DFT results

| Compound | Space group | Functional | Result |
|---|---|---|---|
| strontium scandium indium oxide (Sr2Sc3InO8) | Cm, no. 8 | DFT (r2SCAN) | electron band mass 1.04 mₑ |
| Ti-Pd compound TiPd2 | I4/mmm, no. 139 | hybrid DFT (HSE06) | calculated band-gap energy 0.00 eV |
| LiLuSTe | P3m1, no. 156 | HISS | mean atomic volume 25.6 A^3/atom |
| lanthanum zinc silicide (La2ZnSi) | Fm-3m, no. 225 | BLYP | lowest optical phonon frequency at Γ (imaginary shown as negative) 114.5 1/cm |
| YGeS | P4/nmm, no. 129 | rMS-RPBEl | mean atomic volume 21.1 A^3/atom |
| BaHfP2O8 | P-3m1, no. 164 | DFT (r2SCAN) | heat of formation -3.17 eV/atom |
| cesium potassium zinc arsenide (Cs2K2ZnAs2) | R-3m, no. 166 | hybrid DFT (HSE06) | theoretical density 3.171 g/cm³; ⟨d_NN⟩ 2.976 Å; unit cell dimension a 6.158 Å; unit cell dimension c 26.75 Å; mean radius of the first coordination shell around the arsenic site 2.311 Å |
| PbMg4Te2SSe2 | Cm, no. 8 | DFT (r2SCAN) | electron band mass 0.48 mₑ |